Computed values

We ran r2SCAN+rVV10 on a top Ga atom (originally bonded to 5 F) carrying 1 Cl (the surface has 1 F fewer) on glassy GaF3 (1.39 nm² cell) (remark: one site of one small amorphous model) and found that its atoms-in-molecules (AIM) Bader charge of Ga is 2.02 e, its outward movement of the Ga atom is 0.04 Å, its length of the shortest bond between Ga and a surface atom is 1.83 Å and its number of bonds still linking the Ga atom to the surface is 4.